OH-terminated α-cristobalite SiO2(101) bearing 4.9 single Si–OH groups per square nanometer, F atom (in F5W; bonded to W; accepting an H bond from O; one of 5 alike) of the adsorbed product of the step O-H* + WF6 → O-WF5* + HF, θ = 0.61 nm⁻² by r²SCAN on r²SCAN+rVV10 geometries (remark: the product may have lower forms; less sure, as electrons probably drifted into a level that the hole pulls down) → Bader charge on core-ionised F, counting the hole's positive charge 0.05 e, Bader electrons gained by the adsorbate upon core-hole creation (overestimates the charge transfer) 0.18
amorphous InGaZnO4 of low density (5.24 g/cm³), O atom (bonded to 1 Ga and 2 Zn; 3.43 Å from the defect) at interstitial H (charge -1; as a hydroxyl; nearest metals Ga at 2.5 Å, Zn at 2.5 Å, In at 2.7 Å, Zn at 3.0 Å and In at 3.1 Å) by HSE06 on r²SCAN geometries (remark: such values missed their lab check; a learned potential made the glass; it may ionize in a larger cell; metals trap two of the electrons, and in HSE06 such forms are almost never as stable as charge +1; includes a lasting rearrangement of the glass) → NQCC C_Q for ¹⁷O 5.27 MHz